DFT results

| Crystal | Functional | Volume added by the dopant [Å³] | Energy left once the dopant is taken out [eV] | Volume change left once the dopant is taken out, in size [Å³] |
|---|---|---|---|---|
| Al-for-Si substitution in layer 5 of a-Ti0.33(Si,Ge)0.67/Si0.5Ge0.5 interface sample 4 (site 1, NN: 1 Ge + 3 Si) | r2SCAN | 3.31 | 0.00037 | 0.17 |
| substitutional Sb on Si site 1 (3 Ge and 1 Si neighbours) in plane 2 of the a-Ti0.50(Si,Ge)0.50/Si0.5Ge0.5 contact (wide sample 1) | r2SCAN | 7.39 | 0.00061 | 0.014 |